Computed values

Crystal, Space group, Case, Method, E_vac − EF [eV]
orthorhombic RhSc3 (100), "Pnma, no. 62", 9.8 Å thin film, GGA-PBEsol, 3.35